First-principles data

formula	space group	theory	result
CaSe$_2$	Pa$\bar{3}$	r2SCAN with spin–orbit coupling	r²SCAN energy gap with spin-orbit interaction 2.37 eV
Ga$_2$Au$_3$Cu$_4$	C2/m	r2SCAN	distance between the nearest copper and gallium atoms 2.51 Å; distance between the nearest gold and gallium atoms 2.59 Å
Ga$_4$Yb	C2/m	r2SCAN	bulk resistivity times mean free path along the axis where the product is largest 51.0 ×10⁻¹⁶ Ω m²
In$_{11}$Mg$_{18}$	Cm	r2SCAN	average Bader charge of Mg 1.19 e; average Bader charge of In -1.87 e
K3SrNp2O9	P3m1	r2SCAN+U	formation energy -2.67 eV/atom
AlHg$_2$CuSe$_4$	I$\bar{4}$	r2SCAN+rVV10	average Bader volume of Cu 15.2 Å³; average Bader volume of Hg 26.2 Å³; average Bader volume of Al 6.5 Å³; average Bader volume of Se 31.1 Å³
K2ThI6	P-31m	r2SCAN+rVV10	valence-band hole effective mass within the ab plane 5.2 m_e; effective hole mass along the crystallographic c axis 0.86 m_e
GaMg$_4$Sr$_5$	P4/mmm	r2SCAN	unscreened free-carrier plasma energy ħω_p 3.90 eV; unscreened plasma energy (minimum over polarisation directions) 3.34 eV; first (lowest) plasmon energy 9.61 eV; −ε$_1$/ε$_2$ at 633 nm 0.38; solar-weighted absorptance of an optically thick sample 34 %; luminous transmittance of a 10 nm thick film 37 %
AlFePt$_2$	Pmmm	r2SCAN	N(E$_F$) with SOC 0.49 per eV per atom; atomization energy per atom with SOC 5.28 eV/atom
Ti$_2$Pb$_2$BaO$_7$	R32	r2SCAN shifted to the HSE06 gap	direct absorption onset at α = 1 μm⁻¹ 4.82 eV; calculated optical absorption onset relative to E$_g$ 0.57 eV; direct absorption onset at α = 10 μm⁻¹ 4.86 eV; absorption coefficient at 589 nm from direct transitions 0.00 per μm; theoretical maximum power conversion efficiency of a 0.5 μm thick solar cell from direct absorption 0.0 %
NaTbSiS4	P21/m	r2SCAN	electron effective mass m* 1.00 m_e
ScTiRu2	P4/mmm	r2SCAN	CIELAB lightness 80; CIELAB a* -1; b* value 0.00; C* 1